{"formula": "Co₂MnSn", "sg": "F4̄3m, no. 216", "xc": "r2SCAN", "bulk modulus B0 [GPa]": 130}
{"formula": "NiCuAl", "sg": "Cmcm, no. 63", "xc": "r2SCAN", "bulk modulus B0 [GPa]": 170}